Simulation summary

According to PBEsol, the (010) surface of UCoGe (space group Pnma) (6.5 Å slab) has an E_surf of 1.65 J/m².
According to HISS, the (111) surface of Cu3Au-type MnPd₃ (11.1 Å slab) (remark: doubtful: it includes the strain energy of another functional's geometry) has an E_surf of 1.23 J/m².